Calculations on Ag3Cs3P2 [Cmcm, No. 63] with DFT-r2SCAN yield a density of 5.01 g/cm³, a formation energy ΔE_cp relative to the most competing phases of 26 meV/atom and a crystal binding energy relative to isolated atoms of 2.56 eV per atom.

Calculations on cubic CsLiMoO4 with DFT-r2SCAN yield a density of 3.34 g/cm³ and a crystal binding energy relative to isolated atoms of 5.07 eV per atom.

Calculations on ordered WBr1.5Cl1.5 [Amm2, No. 38] with r2SCAN+U+rVV10 yield a density of 5.36 g/cm³ and a formation energy ΔE_cp relative to the most competing phases of 25 meV/atom.

With DFT-r2SCAN, we obtain for PdS8V4 [I-4m2, No. 119] a density of 4.10 g/cm³, a crystal binding energy relative to isolated atoms of 4.55 eV per atom and a DOS(E_F) of 0.287 per eV per atom.